First-principles data

| Formula | Space group | Method | Remark | Heat of formation [eV atom⁻¹] |
|---|---|---|---|---|
| SrCa2Al | P4mm, tetragonal | HSE06 | - | -0.07 |
| MnIr2Ga | P4/mmm | r2SCAN-L | doubtful: it includes the strain energy of another functional's geometry | -0.41 |